Nb,N-codoped monoclinic ZrO<sub>2</sub> (P21/c) with Nb on 3.12% of cation sites and N on 1.56% of anion sites, stress-free, one quasi-random Zr31NbO63N cell
functional: DFT-r2SCAN
remark: not checked against measurements
mean optical dielectric constant: 4.96

Al-doped, O-deficient tetragonal HfO<sub>2</sub> (P42/nmc) with Al on 6.25% of cation sites and compensating vacancies on 1.56% of O sites, clamped to the polar phase's (001) plane at +3% biaxial strain, in its own lowest orientation, one quasi-random Hf30Al2O63 cell
functional: r2SCAN+rVV10
remark: not checked against measurements; the tetragonal cell is distorted, and is tetragonal only on average
mean optical dielectric constant: 4.51

P42/nmc-phase ZrO<sub>2</sub> with 6.25% Gd and 3.12% Ti cation substitution, compensated by vacancies on 1.56% of the O sites, stress-free, one quasi-random Zr29Gd2TiO63 cell
functional: DFT (LDA)
remark: not checked against measurements
mean optical dielectric constant: 5.54

polar orthorhombic (Pca21) Hf0.5Zr0.5O2 with B on 12.5% of the cation sites and compensating vacancies on 3.12% of the O sites, stress-free, one quasi-random Hf14Zr14B4O62 cell
functional: DFT-PBEsol
remark: not checked against measurements
mean optical dielectric constant: 4.92

P42/nmc-phase HfO<sub>2</sub> with 6.25% La and 6.25% Y cation substitution, compensated by vacancies on 3.12% of the O sites, stress-free, one quasi-random Hf28La2Y2O62 cell
functional: r2SCAN+rVV10
remark: not checked against measurements; the tetragonal cell is distorted, and is tetragonal only on average
mean optical dielectric constant: 4.67

HfO<sub>2</sub>, tetragonal, S.G. P42/nmc, 18.8% of cation sites occupied by Sn, stress-free, one quasi-random Hf26Sn6O64 cell
functional: DFT (LDA)
remark: not checked against measurements; the tetragonal cell is distorted, and is tetragonal only on average
mean optical dielectric constant: 5.12

Y-doped, O-deficient tetragonal HfO<sub>2</sub> (P42/nmc) with Y on 6.25% of cation sites and compensating vacancies on 1.56% of O sites, clamped to the polar phase's (001) plane at +3% biaxial strain, in its own lowest orientation, one quasi-random Hf30Y2O63 cell
functional: DFT (LDA)
remark: not checked against measurements; the tetragonal cell is distorted, and is tetragonal only on average
mean optical dielectric constant: 4.92

Ba-doped, O-deficient tetragonal Hf<sub>0.5</sub>Zr<sub>0.5</sub>O<sub>2</sub> (P42/nmc) with Ba on 3.12% of cation sites and compensating vacancies on 1.56% of O sites, clamped to the polar phase's (001) plane at -2% biaxial strain, in its own lowest orientation, one quasi-random Zr16Hf15BaO63 cell
functional: DFT-r2SCAN
remark: not checked against measurements; the tetragonal cell is distorted, and is tetragonal only on average
mean optical dielectric constant: 4.87

Mn-doped, O-deficient tetragonal ZrO<sub>2</sub> (P42/nmc) with Mn on 3.12% of cation sites and compensating vacancies on 1.56% of O sites, stress-free, one quasi-random Zr31MnO63 cell
functional: DFT-r2SCAN
remark: not checked against measurements
mean optical dielectric constant: 5.05

Ni-doped, O-deficient tetragonal ZrO<sub>2</sub> (P42/nmc) with Ni on 6.25% of cation sites and compensating vacancies on 3.12% of O sites, stress-free, one quasi-random Zr30Ni2O62 cell
functional: DFT-r2SCAN
remark: not checked against measurements
mean optical dielectric constant: 5.03

P21/c monoclinic phase of Hf<sub>0.5</sub>Zr<sub>0.5</sub>O<sub>2</sub> with Ti dopants occupying 6.25% of cation sites, stress-free, one quasi-random Hf15Zr15Ti2O64 cell
functional: DFT (LDA)
remark: not checked against measurements
mean optical dielectric constant: 5.28

tetragonal (P42/nmc) HfO2 with La on 12.5% of the cation sites and W on 6.25% of the cation sites, stress-free, one quasi-random Hf26La4W2O64 cell
functional: r2SCAN+rVV10
remark: not checked against measurements; the tetragonal cell is distorted, and is tetragonal only on average
mean optical dielectric constant: 4.76